r2SCAN meta-GGA predicts that Pr₂CoNiC₂ (space group I4₁/amd) (remark: 4f moments left out) has a highest magnetic moment on any atom of 1.23 Bohr magnetons, a saturation magnetic polarisation J_s of 0.10 T, an absolute spin polarisation at the Fermi level of 6 % and an energy of the lowest non-ferromagnetic order relative to the ferromagnetic state of 7 meV per magnetic atom.
r²SCAN+rVV10 predicts that In5BiSe (space group P1) has a net magnetization of 0.00 μB/atom.
r²SCAN+rVV10 predicts that Cu2Ta2Se5 (space group P21/m) has a computed bandgap energy of 0.00 eV.
optB88-vdW gives HfTiMnNiSi₂ (space group P2₁/m) a density of 7.74 g/cc, an energy relative to competing phases of 42 meV/atom and a DOS(E_F) of 0.65 per eV per atom.